1. N1 Nb2 (P3̄1m), zirconium diffusion via vacancies, on the Nb sublattice, in a pair with one Nb vacancy: DFT-r2SCAN (remark: not checked against measurements) binding energy of the solute–vacancy pair (positive values mean binding) 0.01 eV